r²SCAN predicts that W₂Rb₂O₇ in P2₁/c, No. 14 has a cohesive energy per atom with spin-orbit coupling (SOC) of 5.70 eV per atom.